Computed values

Compound  Case  Method  Remark  Centroid of the lowest majority-spin Nb d-derived conduction-band level above the VBM [eV]  Bottom of the lowest majority-spin Nb d level in the conduction band, above the valence band edge [eV]  top of the lowest Nb d level in the majority-spin channel of the conduction band above the valence band maximum [eV]  Occupation of the lowest conduction-band Nb d level in the majority spin channel [%]  Nb character of the lowest majority spin Nb d-derived conduction-band level [%]
MgZnO2 (Pmc21) with 6.25% of the Zn sites occupied by Nb (1.3×10²¹ cm⁻³)  atomically ordered alloy, neutral dopants on a regular lattice, r2SCAN cell of the dopant-free crystal, SOC off  LAK on r²SCAN geometries  not checked against measurements  2.98  2.97  2.99  100  81
MgZnO2 (Pmc21) with Nb on 12.5% of the Zn sites (2.6×10²¹ cm⁻³)  ordered alloy, periodic array of neutral dopants, at the undoped r2SCAN lattice, site symmetry m, no spin-orbit coupling  HSE06 on r²SCAN geometries  not checked against measurements; the host is distorted throughout the cell; another form is close in energy, and other methods may prefer it  5.81  5.24  6.08  0.0  61